Computed values

With PET-OMAD-S+D3(BJ) (machine-learned potential), we obtain for In2Sb2S3Se3 (R3m) an elastic constant C44 of 19.30 GPa and a Poisson's ratio (Hill average) of 0.310.
Calculations on InAl5As3Sb3 (P3m1) with PET-OMAD-S (machine-learned potential) yield an elastic constant C44 of 25.36 GPa, a Poisson's ratio (Hill average) of 0.276, a Vickers hardness (empirical estimate) of 4.366 GPa, a longitudinal speed of sound in a polycrystal of 4.647 km/s, a transverse speed of sound in a polycrystal of 2.584 km/s and an elastic Debye temperature of 286.2 K.
Calculations on RbGaTe2 (No. 140) with PET-OMAD-S (machine-learned potential) yield an elastic constant C44 of 12.65 GPa, a Poisson's ratio (Hill average) of 0.227, a longitudinal speed of sound in a polycrystal of 2.686 km/s, a transverse speed of sound in a polycrystal of 1.596 km/s and an elastic Debye temperature of 164.3 K.
Calculations on NbNiCuIn (No. 216) with HSEsol yield an elastic constant C44 of 99.67 GPa, a Poisson's ratio (Hill average) of 0.338, a longitudinal speed of sound in a polycrystal of 5.294 km/s, a transverse speed of sound in a polycrystal of 2.619 km/s and an elastic Debye temperature of 359.4 K.
With MACE-MPA-0 (machine-learned potential), we obtain for SrGaN (P4/nmm) an elastic constant C44 of 13.68 GPa, a Poisson's ratio (Hill average) of 0.304, a longitudinal speed of sound in a polycrystal of 4.140 km/s, a transverse speed of sound in a polycrystal of 2.197 km/s and an elastic Debye temperature of 272.5 K.
With PET-MAD-S 1.6 (machine-learned potential), we obtain for Rb2Cd2H4ClF (No. 139) an elastic constant C44 of 15.77 GPa, a Poisson's ratio (Hill average) of 0.274, a longitudinal speed of sound in a polycrystal of 3.983 km/s, a transverse speed of sound in a polycrystal of 2.223 km/s and an elastic Debye temperature of 282.7 K.
With PET-MAD-S 1.6 (machine-learned potential), we obtain for ordered SnSe0.8Te0.2 (No. 166) an elastic constant C44 of 37.35 GPa, a Poisson's ratio (Hill average) of 0.278, a longitudinal speed of sound in a polycrystal of 3.610 km/s, a transverse speed of sound in a polycrystal of 2.001 km/s and an elastic Debye temperature of 217.5 K.
With MACE-MPA-0 (machine-learned potential), we obtain for BaSr2NiSi2O8 (No. 164) an elastic constant C44 of 47.81 GPa, a Poisson's ratio (Hill average) of 0.278, a longitudinal speed of sound in a polycrystal of 6.018 km/s, a transverse speed of sound in a polycrystal of 3.336 km/s and an elastic Debye temperature of 464.7 K.